Calculated properties

BEEF-vdW gives MgY$_{3}$N(10-10) (R-3c) (7.9-Å-thick slab) (remark: doubtful: it includes the strain energy of another functional's geometry) a surface energy of 1.23 J/m2.